Hf2W3Mn (#166), fixed Hf2Cr3Mn cell
functional: HSE06
remark: without LO-TO splitting
highest phonon wavenumber at q = 0 (without LO–TO splitting): 411 cm^-1

AgSrCO3F (#187)
functional: PBEsol
remark: without LO-TO splitting
highest phonon wavenumber at q = 0 (without LO–TO splitting): 1375 cm^-1

La2ZrScGe2 (#71)
functional: r2SCAN
remark: without LO-TO splitting
highest phonon wavenumber at q = 0 (without LO–TO splitting): 234 cm^-1

CsTl2InCl6 (#146), fixed CsK2InCl6 cell
functional: PET-OMat-S (machine-learned potential)
remark: without LO-TO splitting
highest phonon wavenumber at q = 0 (without LO–TO splitting): 249 cm^-1

Y2CuNi (#123)
functional: HSE12
remark: without LO-TO splitting
highest phonon wavenumber at q = 0 (without LO–TO splitting): 178 cm^-1

HfTiO (#156), fixed HfZrO cell
functional: PBEsol
remark: without LO-TO splitting
highest phonon wavenumber at q = 0 (without LO–TO splitting): 350 cm^-1

ZrTi2Ag (#123)
functional: PET-OMAD-S (machine-learned potential)
remark: without LO-TO splitting
highest phonon wavenumber at q = 0 (without LO–TO splitting): 230 cm^-1

Rb2RuO2Cl4 (#139), fixed Cs2RuO2Cl4 cell
functional: r²SCAN+D3(BJ)
remark: without LO-TO splitting
highest phonon wavenumber at q = 0 (without LO–TO splitting): 909 cm^-1